Formula & Functional & Reactant Hf-N distance to the leaving group [Å] & Total Mayer-Wiberg bond order to the leaving ligand & Relaxed force constant of the bond that breaks [N/m] & q_Bader(LG), reactant (LG = leaving group) [e] & Vertical bond dissociation energy, electronic energy only [kJ mol⁻¹] \\
\hline
gas-phase reaction Hf(NMe2)3(OtBu) → Hf(NMe2)2(OtBu) + NMe2 & PBE0-D3(BJ) & 2.035 & 0.95 & 305 & -0.61 & 404 \\
gas-phase reaction HfCl3(NEt2) → HfCl3 + NEt2 & PBE0-D3(BJ) & 1.965 & 1.12 & 387 & -0.46 & 440 \\